CeRb<sub>2</sub>CsCl<sub>6</sub> (R3) | r2SCAN | volume: 39.8 Å³ per atom